We ran transition-state theory on rev-vdW-DF2//r2SCAN+rVV10 on the reaction Si(nBu)(OH)3 → Si(nBu)(OH)2* + OH* (Si(nBu)(OH)3 = butyltrihydroxysilane) on a-HfO₂ slab with 6.7 surface OH per nm² (in-plane cell area 1.19 nm², pressure of the gas 10 Pa) (remark: this method missed its lab check on sticking probabilities; one patch of a glass that a learned potential made; other bonds change too; with estimated vibrations) and found that its log10(k/s⁻¹) from the adsorbed state at 250 °C is 5.9.